| crystal | system | theory | remark | thermochemical threshold energy at 0 K [eV] |
|---|---|---|---|---|
| gas-phase ion-pair dissociation e⁻ + AsCl$_2$(NiPr$_2$) → AsCl(NiPr$_2$)⁺ + Cl⁻ + e⁻ | - | B2GP-PLYP-D3(BJ)//ωB97X-D3(BJ) | not checked against measurements | 6.22 |
| gas-phase dissociative electron attachment e⁻ + SeMe(OtBu) → Se(OtBu)⁻ + CH3 | - | r2SCAN-D4//ωB97X-D3(BJ) | not checked against measurements | 0.60 |
| the gas-phase dissociative ionization e⁻ + AlCl2(hmds) → AlCl2 + hmds⁺ (rearranged) + 2 e⁻ | hmds: bis(trimethylsilyl)amido | r2SCAN-D4//ωB97X-D3(BJ) | not checked against measurements | 10.34 |
| gas-phase dissociative electron attachment e⁻ + Mo(CO)5(NMe3) → Mo(CO)5⁻ + NMe3 | - | ωB97M-V//ωB97X-D3(BJ) | not checked against measurements | -0.48 |